Calculated properties

amorphous Ga-Zn oxide (Ga:Zn = 5:1), O atom (bonded to 3 Ga; 3.53 Å from the defect) at interstitial H (charge -1; as H on metal; nearest metals Ga at 1.6 Å, Ga at 1.6 Å, Ga at 2.9 Å, Ga at 3.0 Å and Ga at 3.3 Å) by r2SCAN (remark: not checked against measurements; a learned potential made the glass; usually not the lowest form at this charge; without the cell's charged background, about 0.2 eV higher per unit of positive charge; with the core hole its sign may differ) → O 1s XPS binding energy shift (initial-state approximation) referenced to the mean of all O sites in the defect-free film 0.35 eV, O 1s binding energy shift in the initial-state approximation, relative to the same atom without the defect -0.45 eV